Within r²SCAN, an In atom (with a share of the trapped electrons; neighbours O at 2.10, 2.16, 2.18, 2.20 and 2.57 Å; nearest metal In at 3.04 Å; 1.93 Å from the defect) at an O vacancy (charge 0; the missing O was bonded to 3 In; nearest metals In at 1.8 Å, In at 1.9 Å, In at 2.3 Å, Ga at 3.2 Å and Zn at 3.6 Å) in amorphous InGaZnO4 of low density (4.75 g/cm³) (remark: not checked against measurements; a learned potential made the glass; with the core hole its sign may differ) is found to have a ΔE$_B$(In 1s, initial state) with respect to the pristine-film In average of -0.02 eV and an In 1s binding energy shift in the initial-state approximation, relative to the same atom without the defect of 0.56 eV. cyclo[C(CH2CH3)(Si)CHCHCHCH] adsorbed on Ni-terminated δ-Ni2Si(100) (axes b < a < c) was studied in optB88-vdW//rev-vdW-DF2 (remark: the same calculation in rev-vdW-DF2 missed its lab check), where its ΔE$_f$ (vs. CH$_4$(g), SiH$_4$(g), H$_2$(g)) equals 4.86 eV.